Calculated properties

| crystal | space group | theory | theoretical change of the functional's gap to the rutile form [eV] | change of volume to the rutile form [%] |
|---|---|---|---|---|
| cubic calcium hydride | Fm-3m, no. 225 | the relaxation of a second structure type (r²SCAN) | 2.76 | 18.1 |